DFT results

Compound; Symmetry; System; Functional; Remark; Result
bare monoclinic ZrO2(-111); -; O atom (bonded to Mo) of intact adsorbed MoO2Cl2, coverage 0.75 per nm²; HSE06 ΔSCF on r2SCAN+rVV10 geometries; "its lab check passed, but had no case like this; at best metastable, as a reacted form is lower"; "O 1s XPS binding energy referred to the vacuum level of the surface before adsorption and calibrated to a single measured peak 536.03 eV; XPS chemical shift of O 1s from the substrate component 0.85 eV"
gas-phase conversion of MoF₆ to MoClF₅ via protonolysis by HCl with release of HF; -; -; transition-state theory with Eckart tunneling on PBE0-D3(BJ)//ωB97X-D3(BJ); "the same calculation in ωB97M-V missed its lab check on rates; part of the path wasn't followed, so the barrier may be higher"; "common logarithm of the high-pressure limiting rate coefficient in cm³ molecule⁻¹ s⁻¹ at 100 °C -25.2; common logarithm of the high-pressure limiting rate coefficient in cm³ molecule⁻¹ s⁻¹ at 200 °C -22.6; common logarithm of the high-pressure limiting rate coefficient in cm³ molecule⁻¹ s⁻¹ at 300 °C -20.8; common logarithm of the high-pressure limiting rate coefficient in cm³ molecule⁻¹ s⁻¹ at 400 °C -19.5"
amorphous WO3 with 4.1 OH per nm² (a model of tungsten's native oxide); -; (cyclopentadienyl)trimethoxohafnium adsorbed, 1.46 nm² cell; r2SCAN+rVV10; "not checked against measurements; a structure isn't fully relaxed; one patch of a glass that a learned potential made; the adsorbed molecule has a nearly broken bond"; energy of molecular adsorption, with negative values meaning bound -2.02 eV
[Bi(H₃SiO₄)(H₂O)₇]2+ in water; -; "dodecahedral, singlet, ligand bound by 1 O, protonated at O ×3; ligand, in any protonation state: silicate"; ωB97M-V/SMD//B3LYP-D4 with no outer waters; -; "IAO charge on Bi 1.81 e; q_IAO(H₃SiO₄ ligand) -0.55 e; IAO charge per coordinated H2O (avg.) 0.11 e; partial charge on the most positive H atom from intrinsic atomic orbital analysis 0.431 e"
Pd₃Pb; Pm3̄m; r2SCAN structure; r2SCAN with spin–orbit coupling; -; average carrier speed at the Fermi level 3.60 ×10⁵ m/s
H₃PO₄-aided aqueous reaction of water with the SiO₂ model cluster SiF₃-OSi(OH)₂F that breaks the Si–O bond; -; 3 further explicit waters, etchant at 1 mol/L, associative path; B3LYP-D4/C-PCM; "this method missed its lab check; rough, as its top isn't a saddle"; free energy rise between the two structures that determine the ωB97M-V barrier (25 °C) 14.1 kJ mol⁻¹
Ge (germanium); -; Mo_Ge center, neutral, 2 unpaired electrons; r2SCAN + T-matrix and Boltzmann transport; "this method missed its lab check; leaves out scattering by the defect's spin or reorientation"; "phononic thermal conductivity at room temperature with 1 × 10¹⁷ defects per cubic centimeter 60.3 W/(m K); κ_lat(300 K) at a defect concentration of 1×10¹⁸ cm⁻³ 59.9 W/(m K); lattice thermal conductivity (LTC) with 1 × 10^19 defects/cm^3 at room temperature 56.0 W/(m K); κ_L at room temperature with 1 × 10²⁰ defects/cm³ 41.1 W/(m K); phononic thermal conductivity at room temperature with 1 × 10²¹ defects per cubic centimetre 19.6 W/(m K)"
the gas-phase oxidative addition Rh(Me-amd)(CO)2 + HCl → RhH(Me-amd)Cl(CO)2; -; Me-amd: N,N'-dimethylacetamidinate; PBE0-D3(BJ)//ωB97X-D3(BJ); the same calculation in ωB97M-V missed its lab check on activation energies; singlet TS enthalpy relative to isolated reactants (T = 298 K) 59.9 kJ mol⁻¹
a-In–Ga–Zn–O with cation ratio In:Ga:Zn = 1:1:2; -; "O atom (bonded to 1 Ga and 2 Zn; 3.91 Å from the defect) at interstitial H (charge +1; as a hydroxyl; nearest metals In at 2.5 Å, In at 2.6 Å, Zn at 2.7 Å, In at 2.8 Å and Zn at 2.8 Å)"; LAK on r2SCAN geometries; "such values missed their lab check; a learned potential made the glass"; ¹⁷O quadrupole coupling constant (C_Q) 4.33 MHz
SiH(OH)⁻ formation by electron attachment to gas-phase SiH₂(OH) with loss of a neutral hydrogen atom; -; -; ωB97M-V//ωB97X-D3(BJ); not checked against measurements; 0 K thermochemical threshold energy 2.00 eV
clean (110) facet of Mo; -; "MoO2Cl2 adsorbed on a full inhibitor layer of methoxytrimethylsilane (bound by SiMe3(OMe) → SiC4H11O* + ½ H2; 2.6 per nm²), less one molecule per cell,, 1.54 nm² cell, gas at 10 Pa"; transition-state theory on rev-vdW-DF2//r2SCAN+rVV10; "not checked against measurements; with estimated vibrations"; log10 θ_mol,eq (fractional, non-reactive) at 400 °C 0.0
gas-phase dissociation WPhF5 → WPhF4 + F; -; -; PBE0-D3(BJ)//ωB97X-D3(BJ); not checked against measurements; dissociation energy at 0 K 4.01 eV